Calculated properties

Within optB88-vdW, La2PtGe (space group Amm2) is found to have a formation energy per atom of -1.05 eV/atom.